First-principles data

At the r2SCAN+rVV10 level, a freestanding sheet of SnTeS₄ shows an ionization energy of 6.16 eV.
At the HISS level, the (010) face of magnesium zinc oxide (MgZn₂O₃) in Cc, No. 9 (thickness t = 4.8 Å) shows an ionization energy of 6.98 eV.
According to MGGAC, a BeCN₂(100) slab in I4̄m2, No. 119 (thickness t = 8.9 Å) has an ionization energy of 6.52 eV.
At the mBEEF level, an ordered Mg₀.₅Cd₀.₅S₀.₅Se₀.₅(112̄0) slab in P3m1, No. 156 (thickness t = 8.3 Å) shows an ionization energy of 6.69 eV.
According to r2SCAN, a MgBaAsH(112̄0) slab in P3m1, No. 156 (thickness t = 4.5 Å) has an ionization energy of 3.58 eV.
At the LDA level, an ordered PbSn₂S₁.₅Se₁.₅(101̄0) slab in P3̄m1, No. 164 (thickness t = 10.8 Å) shows an ionization energy of 4.84 eV.
At the PBEsol level, a BeGeSb₂(110) slab in I4̄2d, No. 122 (thickness t = 4.1 Å) shows an ionization energy of 4.89 eV.
At the HISS level, a CuGeO₃(010) slab in P2₁/c, No. 14 (thickness t = 10.1 Å) shows an ionization energy of 8.78 eV.
According to HSE06, the (112̄0) face of iridium fluoride (IrF₃) in R3̄c, No. 167 (thickness t = 9.9 Å) has an ionization energy of 7.82 eV.
According to HSE06@PBE, an ordered Mg₀.₅Zn₀.₅O(010) slab in Pmc2₁, No. 26 (thickness t = 16.8 Å) has an ionization energy of 6.54 eV.
At the PBEsol+D3(BJ) level, a freestanding sheet of zinc telluride (ZnTe) in R3̄m, No. 166 (layer number N = 1) shows an ionization energy of 5.12 eV. Experiment gives ZnTe (cubic) an ionisation energy of 5.76 eV (298 K, photoelectric threshold).
According to r2SCAN, an ordered In₀.₇₅Ga₀.₂₅As(112̄0) slab in P3m1, No. 156 (thickness t = 6.3 Å) has an ionization energy of 5.46 eV.
At the HSE06 level, the (101̄1) face of potassium niobium oxide (KNbO₃) in R3̄, No. 148 (thickness t = 9.1 Å) shows an ionization energy of 6.93 eV.
According to r2SCAN+D4, a freestanding sheet of ordered In₀.₅Ga₀.₅S₀.₅Te₀.₅ (remark: doubtful) has an ionization energy of 6.27 eV.
At the r2SCAN level, the (001) surface of Sb2O3 in Pccn (8.1 Å film) shows an ionization energy of 5.73 eV.
At the r2SCAN level, a Ca₂AsH(100) slab in P4/nmm, No. 129 (thickness t = 8.7 Å) shows an ionization energy of 3.05 eV.
According to TASK, a freestanding sheet of ordered Hf₀.₆Ti₀.₄S₀.₈Se₁.₂ has an ionization energy of 5.98 eV.
At the HSE06 level, the (100) surface of Pb4GeTe5 in I4 (15.0 Å film) shows an ionization energy of 4.97 eV.
According to HISS, an intermetallic Ba₂ZnSn(010) slab in P2₁/m, No. 11 (thickness t = 7.2 Å) has an ionization energy of 2.84 eV.
At the PBEsol level, a Bi₂Te₂Se(010) slab in P2₁/m, No. 11 (thickness t = 8.7 Å) (remark: doubtful: the cells may differ in a second way, such as a distortion that only some of them made, so their differences needn't come from the stated change) shows an ionization energy of 5.32 eV.
According to rVV10, a freestanding sheet of CdAg₂P₂S₆ in C2/c, No. 15 (number of layers: 2) has an ionization energy of 6.28 eV.
At the SCAN+rVV10 level, a sheet of Hf2SnSSe5 in Cm (2 layers) shows an ionization energy of 6.19 eV.
At the LDA level, a sheet of InGaSe2 in Pmma (2 layers) shows an ionization energy of 5.78 eV.
At the r2SCAN level, the (100) face of barium strontium cadmium arsenide (BaSrCdAs₂) in Cmc2₁, No. 36 (thickness t = 9.0 Å) shows an ionization energy of 3.71 eV.